{"formula": "Fe4PtNi3", "sg": "R3m", "xc": "EAM (force field)", "bulk modulus B_0 [GPa]": 146}
{"formula": "Ti₃VTe₈", "sg": "R3̄m", "case": "ultrathin sheet, 2 layers", "xc": "rVV10", "cleavage energy E_cl [J/m2]": 0.43}
{"formula": "Ag₅Cu₄", "sg": "P3̄m1", "xc": "HSE06", "remark": "doubtful: it includes the strain energy of another functional's geometry", "enthalpy of formation [eV atom⁻¹]": 0.08}
{"formula": "MgB2S4", "sg": "I4/m", "case": "neutral Mg vacancy, 56-atom cell", "xc": "r2SCAN", "remark": "doubtful: the moment doesn't fit the electron count, so bands are partly filled on this k-mesh", "net spin magnetisation per cell [Bohr magnetons]": 0.500, "max. atomic spin moment m_s [Bohr magnetons]": 0.055}
{"formula": "Ga2AlAsTe3", "sg": "Cm", "xc": "r2SCAN", "unit cell dimension a [Å]": 13.76, "b-axis length [Å]": 4.127, "c lattice constant [Å]": 7.215, "theoretical density [g/cc]": 5.119, "mean nearest-neighbor separation [Å]": 2.542, "lattice angle β of the conventional cell [degrees]": 98.88}
{"formula": "Ga2B5N6P", "sg": "R3m", "case": "C substituting for N (site 1 of 6), 4.17% C", "xc": "r2SCAN", "unit cell dimension a [Å]": 2.838, "c lattice constant [Å]": 49.60, "mean dopant–neighbour distance over the 3 closest atoms [Å]": 1.675, "ΔV_atom/V_atom [%]": -0.203}
{"formula": "CoNi₂Cu₃", "sg": "Pm", "xc": "r2SCAN", "electronic DOS in a window of about ±0.4 eV centered on the Fermi energy [states/eV per atom]": 0.717, "spin polarization near the Fermi level [%]": -54.60, "max. atomic spin moment m_s [Bohr magnetons]": 1.971}
{"formula": "ordered W₀.₂₅Mo₀.₇₅Se₁.₂₅Te₀.₇₅", "sg": "Pm", "case": "point defect I_{Te} (site 2 of 3), 1 in 6", "xc": "HSE06+D3(BJ)", "ΔE_sub [eV]": 0.96}
{"formula": "barium orthogermanate (Ba₂GeO₄)", "sg": "I4/mmm", "case": "(001) face, 12.9 Å film", "xc": "HSEsol", "valence band maximum below the vacuum level [eV]": 3.90}
{"formula": "Co₅Pt₇", "sg": "Cm", "case": "point defect Hᵢ⁰, 36-atom cell", "xc": "PBEsol", "electronic DOS in a window of about ±0.4 eV centered on the Fermi energy [states/eV per atom]": 1.080, "spin polarization near the Fermi level [%]": -40.21, "net spin magnetisation per cell [Bohr magnetons]": 32.9, "max. atomic spin moment m_s [Bohr magnetons]": 1.896}
{"formula": "Cd₅Hg₇S₁₀Se₂", "sg": "Pm", "xc": "r2SCAN", "average distance between Cd and its 4 nearest neighbours [Å]": 2.566, "average distance between Hg and its 4 nearest neighbours [Å]": 2.591}
{"formula": "Ba4SrAu2O8", "sg": "I4/mmm", "case": "La substituting for Ba, 1 in 12", "xc": "PBEsol", "remark": "doubtful", "net spin magnetisation per cell [Bohr magnetons]": 0.484, "max. atomic spin moment m_s [Bohr magnetons]": 0.086}